compound; space group; case; functional; remark; result
amorphous InGaO_x (In/Ga = 1/1); -; "Ga atom (with a share of the trapped electrons; neighbours O at 1.91, 1.93 and 1.98 Å; nearest metal Ga at 2.45 Å; 2.26 Å from the defect) at an O vacancy holding one H (charge -1; as H on metal; the missing O was bonded to 2 In and 2 Ga; nearest metals Ga at 2.3 Å, In at 2.3 Å, Ga at 2.5 Å, In at 2.7 Å and Ga at 2.8 Å)"; r2SCAN ΔSCF; "not checked against measurements; a learned potential made the glass; it may ionize in a larger cell; metals trap two of the electrons, and in HSE06 such forms are almost never as stable as charge +1; without the cell's charged background, about 0.2 eV higher per unit of positive charge"; Ga 2p XPS binding energy shift vs. the mean over Ga atoms in the defect-free film -1.02 eV
otherwise pristine AlAs(110) surface; -; "reaction AsH3(g) + Cl* → AsH2* + HCl(g) (exchange with a surface group; the molecule's H atom bonds to the surface group's Cl atom, and the rest of the molecule stays on the surface) at a surface Al atom, with H bonded to a neighboring As, cell area 1.36 nm²"; r2SCAN+rVV10; the saddle may be that of another motion; outward dipole moment of the cell at the transition state relative to the unreacted surface 0.33 e Å
AlH(CH₃)₂(g) + CH₃CH(CH₃)OH(g) → AlH(CH₃CH(CH₃)O)(CH₃)(g) + CH₄(g); -; -; CCSD(T)//ωB97X-D3(BJ); the same calculation in ωB97M-V missed its lab check on activation energies; activation enthalpy at 298 K relative to the separated reactants on the singlet surface -22.7 kJ mol⁻¹
cleavage of the Si-N bond in Si(NHSiH₃)₂(NH₂)-NHSiH₃ (Si3N4 cluster model) by aqueous F⁻ in the presence of NH₄⁺; -; associative route in 1 M pre-associated etchant with 3 extra explicit solvent waters; ωB97M-V/SMD//B3LYP-D4; this method missed its lab check; "electronic energy of the entrance-channel complex relative to the separated-reactant asymptote -41.0 kJ mol⁻¹; electronic energy of the first transition state (Si-F bond formation) relative to the separated reactants -18.7 kJ mol⁻¹; ΔEel (separated reactants → INT1 adduct) -86.3 kJ mol⁻¹; electronic energy of the hydrogen-transfer transition state (TS2) referenced to the infinitely separated reactants -33.7 kJ mol⁻¹; INT2 (adduct) electronic energy relative to infinitely separated reactants -38.5 kJ mol⁻¹; electronic energy of the third saddle point (H transfer) relative to the separated-reactant limit -20.1 kJ mol⁻¹"
third intermediate in the aqueous cleavage of the Si-N bond of SiF2-NH in the ring SiF2NH(SiH2NH) (a cluster model of silicon nitride) by HF2⁻; -; "3 further explicit waters, etchant at 1 mol/L, associative path; at this point: adduct"; B3LYP-D4/C-PCM; -; Si–N(leaving group) distance 2.026 Å
bcc Mo Σ5 (210)[001] symmetrical tilt grain boundary with Bi impurity; -; substitutional for Mo in the GB plane, 0.89 nm² per solute; r2SCAN; this method missed its lab check; segregation energy relative to a substitutional site in bulk Mo (negative = favorable segregation) -0.89 eV
reconstructed variant of F-bearing amorphous Al₂O₃; -; one impact of a neutral 15 eV Ar atom, θ = 0°, impact point 0.1 Å from the uppermost Al atom, impact parameter 0.84 Å to an F at +1.3 Å and 0.10 Å to an Al at 0 Å relative to the top, Ts = 0 K; PBEsol on r2SCAN geometries; "not checked against measurements; one trajectory, not a mean; a learned potential made the glass"; total-energy difference, final state (relaxed slab, departed species at rest) minus initial state (undisturbed slab, free projectile) 1.29 eV
tetragonal ordered Mg₀.₅Zn₀.₅Se; P4̄m2, No. 115; point defect Cr_Zn, ordered alloy; HSE06; "less sure for a partly filled d or f shell; the host's gap may be too narrow; this method missed its lab check"; "charge-state transition level (+/0) referenced to the VBM 0.75 eV; charge-state transition level (+/0) under the CBM 2.19 eV; charge-state transition level (0/−) referenced to the VBM 2.48 eV; charge-state transition level (0/−) under the CBM 0.46 eV"
amorphous InGaZnO₄ with no surface termination; -; one impact of a neutral 25 eV Ar atom, θi = 0°, aim point 0.1 Å off the centre of the largest gap between the top atoms, impact parameters 1.13 Å to O (1.8 Å below the top) and 1.83 Å to Zn (2.4 Å below the top), T = 0 K, depth zero at the host's topmost atom and positive inward; r2SCAN molecular dynamics; "the total energy wasn't well conserved; one trajectory, not a mean; a learned potential made the glass"; "potential energy gained by the system at time 1.2 fs -0.02 eV; potential energy gained by the system at time 7.1 fs 0.13 eV; potential energy gained by the system at time 13.1 fs 1.31 eV; potential energy gained by the system at time 19.4 fs 4.80 eV; potential energy gained by the system at time 26.6 fs 5.10 eV; potential energy gained by the system at time 34.2 fs 5.81 eV"
gaseous MoCp2(OH)2; -; name: bis(cyclopentadienyl)dihydroxomolybdenum; binary-encounter-Bethe (BEB) theory on G0W0 levels//ωB97X-D3(BJ); not checked against measurements; "⟨σ_ion v⟩ for Maxwellian electrons at kT_e = 2 eV 2.1e-15 m³/s; ⟨σ_ion v⟩ for Maxwellian electrons at kT_e = 3 eV 1.2e-14 m³/s; ⟨σ_ion v⟩ for Maxwellian electrons at kT_e = 5 eV 6e-14 m³/s; ⟨σ_ion v⟩ for Maxwellian electrons at kT_e = 10 eV 2.7e-13 m³/s"
ordered Hf₀.₅Zr₀.₅O₂; Pc, No. 7; C_O–Si_Hf complex, polar o-phase, alternating Hf/Zr (001) layers, q = -2, 4-coordinate O site, defect point group C1; r2SCAN; the structure may be metastable in r2SCAN; "average Si–O bond length over 3 bonds to the defect Si 1.692 Å; bond length r(C–Si) in the defect centre 1.817 Å; net integrated spin magnetization 0 μ_B"
α-cristobalite SiO₂(101) surface with 4.9 single silanol groups per nm²; -; "N atom (in H5N2Si; bonded to 2 H and N; accepting an H bond from O, donating an H bond to O) of the adsorbed product of the step O-SiH3* + N2H4 → O-SiH2(NHNH2)* + H2 (earlier: SiH3(NiPr2) binds at O-H and loses NiPr2 as HNiPr2), surface coverage 0.61 nm⁻²"; r2SCAN on r2SCAN+rVV10 geometries; the product may have lower forms; "ground-state Bader charge of N -0.82 e; Bader charge on N in the core-hole state, including the charge of the hole -0.93 e; Bader electron gain ΔN of the adsorbate in response to core ionization (overestimates the transferred charge) 0.13"
amorphous In-Ga-Zn-O (In:Ga:Zn = 3:1:2); -; "O atom (neighbours Ga at 1.85 Å (which has 4 O), Zn at 2.00 Å (3 O), In at 2.05 Å (5 O), Zn at 2.42 Å (6 O); 2.78 Å from the defect) at an O vacancy (charge 0; the missing O was bonded to 1 In and 2 Zn; nearest metals Zn at 1.7 Å, Zn at 1.8 Å, In at 1.8 Å, In at 3.2 Å and Ga at 3.5 Å)"; r2SCAN; "not checked against measurements; a learned potential made the glass; with the core hole its sign may differ"; "ΔEB(O 1s, initial state) with respect to the pristine-film O average 0.32 eV; initial-state O 1s core-level binding energy shift relative to the same atom in the defect-free structure 0.18 eV"
2H-aluminum nitride; -; S_N–V_N complex, charge -2, atom: N with 4 Al at 1.84 to 2.07 Å, 3.1 Å from the defect; PBEsol ΔSCF on r2SCAN geometries; such values missed their lab check; N 1s BE shift vs. pristine crystal -1.72 eV
F/c-TaN(100) (cubic phase) with 5.2 F atoms nm⁻² adsorbed on the originally clean surface; -; reaction HF(g) → F(surface) + 1/2 H2(g), 0.77 nm² supercell; RPBE//r2SCAN+rVV10; "not checked against measurements; r2SCAN+rVV10's magnetism here may be an artefact; the starting surface has a lower form"; integral reaction energy at this coverage, averaged from zero coverage -1.56 eV
CH3NC(CH3)NCH2 adsorbed on Cu(111); -; -; detailed balance with unit sticking on r2SCAN+rVV10//rev-vdW-DF2; the same calculation in rev-vdW-DF2 missed its lab check on binding energies; "log10 k_des(200 °C) in s⁻¹ -2.5; log10 k_des(300 °C) in s⁻¹ 1.1; log10 k_des(400 °C) in s⁻¹ 3.6"